Ba3Pd2Ge4 (space group C2/m), (110) surface, 7.9 Å film by HSE12s (remark: doubtful: it includes the strain energy of another functional's geometry) → specific surface energy 0.7 J m⁻²
(100)-oriented calcium tungstate surface (space group #141), 11.0 Å film by hybrid DFT (HSE06) → specific surface energy 0.3 J m⁻²
(010)-oriented zinc telluride surface (space group #59), 19.8 Å film by hybrid DFT (HSE06) → specific surface energy 0.1 J m⁻² [expt.: ZnTe (F-43m): surface energy 0.56 J/m² ((110) face, fracture energy, fracture experiments)]
(001)-oriented Pb₂SSe surface (space group #141), 9.0 Å film by hybrid DFT (HSE06) → specific surface energy 0.2 J m⁻²
(010)-oriented Ca₆O₅F surface (space group #12), 15.2 Å film by SevenNet-0 (machine-learned potential) → specific surface energy 0.7 J m⁻²
(101̄0)-oriented Zr₃Ti₃SiAs₂ surface (space group #189), 6.0 Å film by DFT-PBEsol → specific surface energy 2.1 J m⁻²
DyH2 (space group Fm-3m), (110) surface, 3.7 Å film by SevenNet-l3i5 (machine-learned potential) → specific surface energy 0.8 J m⁻²
(101̄0)-oriented TiCu₂Al surface (space group #194), 10.6 Å film by optPBE-vdW (remark: doubtful: it includes the strain energy of another functional's geometry) → specific surface energy 2.2 J m⁻²